amorphous HfO2 with 6.7×10¹⁴ OH/cm², reaction Hf(NMe2)4 → HfC8H24N4(H)* (in which the surface's O-H bond parts, with what it took from the surface in brackets; Hf(NMe2)4 = tetrakis(dimethylamido)hafnium) at a full inhibitor layer of 1-octanethiol (bound by OctSH + OH* → C8H17S* + H2O; 4.2 per nm²), less one molecule per cell,, slab cell with a surface area of 1.19 nm² by optB88-vdW//r2SCAN+rVV10 (remark: not checked against measurements; from a constrained structure, not a true saddle; one patch of a glass that a learned potential made; the top may be a constrained point on the way into the layer) -> transition-state energy (relative to the separated reactants) -0.40 eV, activation barrier (from the adsorbed state) 0.67 eV
TiN(100) (clean surface), reaction Mo(CO)6 → Mo(CO)5* + CO* at a full inhibitor layer of acetylacetone (enol) (bound by Hacac → C5H7O2* + ½ H2; 3.4 per nm²), less one molecule per cell,, 1.78 nm² surface unit cell, gas-phase pressure of 10 Pa by transition-state theory on rev-vdW-DF2//r2SCAN+rVV10 (remark: not checked against measurements; the top may be a constrained point on the way into the layer; with estimated vibrations) -> Arrhenius activation energy of the reaction from the adsorbed state (250 °C) 0.62 eV, log10 of the rate constant of the reaction from the adsorbed state in s⁻¹ (250 °C) 4.6, log10 of the reverse rate constant in s⁻¹ (250 °C) 11.7, log10 of the forward rate per site in s⁻¹, ignoring the reverse reaction (250 °C) -6.3